With DD-r2SCAN, we obtain for F substituting for O adjacent to a Hf-site vacancy in zircon-type HfSiO₄ (ground-state configuration in each charge state) (remark: not checked against measurements) a lowest principal elastic dipole moment at charge -1 and E_F = E_v (positive sign: defect expands the lattice) of -2.1 eV, an intermediate principal value of the force dipole tensor (elastic dipole, positive for dilation of the crystal) in the -1 charge state, E_F at the valence band top of 8.7 eV and a largest principal elastic dipole component, q = -1, Fermi level referenced to and set at the VBM (positive sign for lattice dilation) of 15.3 eV.
With HSE06 hybrid DFT, we obtain for interstitial Cr in HfO2 [Pca21] (in the lowest form on its migration path) (remark: the supercell may bias an open shell's anisotropy; not checked against measurements) a lowest principal elastic dipole moment at charge +3 and E_F = E_v (positive sign: defect expands the lattice) of 15.6 eV, an intermediate principal value of the force dipole tensor (elastic dipole, positive for dilation of the crystal) in the +3 charge state, E_F at the valence band top of 21.9 eV and a largest principal elastic dipole component, q = +3, Fermi level referenced to and set at the VBM (positive sign for lattice dilation) of 44.2 eV.
With HSE06 hybrid DFT, we obtain for Cd substituting for Si in zincblende Si₀.₅Ge₀.₅ (chemically ordered alloy, most stable configuration at every charge state) (remark: the spin is unsure; not checked against measurements) a lowest principal value of the force dipole tensor at defect charge q = 0 (positive when it dilates the crystal) of 3.8 eV, a P_2 (q = 0), elastic dipole tensor eigenvalue with P_1 ≤ P_2 ≤ P_3 (positive for expansion) of 3.8 eV and a largest eigenvalue of the defect force-dipole tensor at charge 0 (positive when the defect expands the lattice) of 11.6 eV.
Calculations on O substituting for N adjacent to O substituting for N in beta-Si₃N₄ (ground-state configuration in each charge state) with r2SCAN meta-GGA (remark: the pair may not be bound; not checked against measurements) yield a lowest principal elastic dipole moment at charge +2 and E_F = E_v (positive sign: defect expands the lattice) of -3.6 eV, an intermediate principal value of the force dipole tensor (elastic dipole, positive for dilation of the crystal) in the +2 charge state, E_F at the valence band top of -3.6 eV and a largest principal elastic dipole component, q = +2, Fermi level referenced to and set at the VBM (positive sign for lattice dilation) of -2.7 eV.